Calculated properties

## K2O6PSb (Pnma), window: 120 400
r²SCAN+rVV10 results
phonon frequency ω of the strongest Raman-active mode with 120 < ω < 400 cm⁻¹: 267 1/cm
scattering efficiency S of the strongest band at Raman shifts from 120 to 400 cm⁻¹: 33.8 10⁻⁹ per cm and steradian
Raman efficiency summed over all non-longitudinal modes between 120 and 400 cm⁻¹: 69.8 10⁻⁹ per cm and steradian
fraction of the full spectrum's integrated Raman intensity due to the strongest line from 120 to 400 cm⁻¹: 13 %
highest Γ-point phonon frequency without LO–TO splitting: 1214 1/cm